HSE06-D3(BJ)//r²SCAN+rVV10 gives the reaction Al(NMe2)3* → Al vacancy + Al(NMe2)3(g) at a top Al atom (originally bonded to 5 F) on α-phase AlF3(11-20) (1.39 nm² cell) (remark: not checked against measurements; a state may be metastable) a desorption energy of the etch product of 3.17 eV.